At the HSE06@PBE level, GeSi3O8 (C2) (-1.6% uniaxial strain along [100]) shows a calculated VBM–CBM gap of 6.56 eV.
At the PBEsol level, CuGaO2 (Cmc21, #36) (at 5 GPa) shows a cell parameter a of 3.120 Å, a b of 5.848 Å, a c-axis length of 9.604 Å, a volumetric mass density of 6.265 g/cm^3, a mean NN distance of 1.862 Å and a shortest O–X distance (X in the first shell) of 1.821 Å. Measurements on CuGaO2 (R-3m) at ambient pressure find a density of 6.034 g/cm³ (X-ray).
According to rSCAN, YTiGe (P4/nmm, #129) has a calculated VBM–CBM gap of 0.00 eV.
According to PET-OMat-S (machine-learned potential), Co2Ni3Si10 (R-3m, #166) (+1% [0001] uniaxial strain) has a volume of 13.1 Å^3/atom.
According to PBE, ordered CdSe0.75Te0.25 (P3m1, #156) ((0001) biaxial strain, ε = +2.4%) has a calculated lowest direct band-gap energy E_dir of 0.150 eV.
At the PET-MAD-S 1.6 (machine-learned potential) level, BaSrTi2O6 (Amm2) (+0.75% uniaxial strain along [001]) shows a volume of 12.5 Å^3/atom.
According to PBE, ZnZrBr6 (R-3) has a m_h* (harmonic average over directions) of 0.668 mₑ.
According to revPBE+D3(BJ), ordered Mg0.5Zn0.5O (R-3m, #166) has a volume of 9.6 Å^3/atom.
According to MACE-MPA-0 (machine-learned potential), BaSrHfTiO6 (P42/mmc) has a second-order elastic constant C44 of 98.91 GPa.
At the CHGNet 0.3.0+D3(BJ) (machine-learned potential) level, vacancy-ordered double perovskite Rb2SnBr6 (Fm-3m, #225) ((001) biaxial strain, ε = -0.75%) shows a volume of 33.6 Å^3/atom.
At the rev-vdW-DF2 level, HfTe2 (P-3m1, #164) (remark: without LO-TO splitting) shows a highest optical phonon frequency at Γ of 170 cm⁻¹.
At the PBEsol level, Ni2Cu5 (C2/m, #12) ((001) biaxial strain, ε = +1.2%) shows a volume of 11.1 Å^3/atom.
At the PET-OMAD-S (machine-learned potential) level, In2GaAl4N7 (Imm2, #44) (remark: without LO-TO splitting) shows a highest optical phonon frequency at Γ of 767 cm⁻¹.
According to MACE-MPA-0 (machine-learned potential), LaBiRu2O6 (R32, #155) has a lowest zone-center optical phonon frequency (negative if imaginary) of -115.6 cm⁻¹.
At the PET-OMat-S (machine-learned potential) level, Hg3Zn3S5Se (P3m1, #156) shows an E_f of -0.43 eV per atom.
At the HSE06 level, SnO2 (P6222, #180) shows a calculated lowest direct band-gap energy E_dir of 3.788 eV. Experiment gives SnO2 (rutile, P42/mnm) a band gap of 3.7 eV.